Computed values

- phosphosilicate glass with one P to eight Si (modelled as Si32P4O74), reaction P-O + NH3 → P-NH2 + H-O of one molecule with one P-O bond, at one 1.55 Å bond picked as typical, with the attacked P bonded to 4 O, and the leaving O to 1 P and 1 Si at an angle of 147° to the bond, in the product: r²SCAN+rVV10 (remark: the glass is a bond-switching model) Bader charge of the attacked P 3.70 e, Bader charge of the leaving O -1.46 e, Bader charge of the molecule's N -1.65 e, Bader charge of the transferred H 0.66 e
- borophosphosilicate glass (Si₂₈B₆P₄O₇₅, B:P:Si = 3:2:14), reaction P=O + HF → P(F)-OH of one molecule with one P=O bond, at one 1.45 Å bond picked as typical, with the attacked P bonded to O at 1.45, O at 1.57, O at 1.57 and O at 1.58 Å, and the double bond's O to P at 1.45 Å, the 1st of 2 such, in the product: r²SCAN+rVV10 (remark: the glass is a bond-switching model) Bader charge of the attacked P 3.81 e, Bader charge of the double bond's O -1.37 e, Bader charge of the molecule's F -0.82 e, Bader charge of the transferred H 0.66 e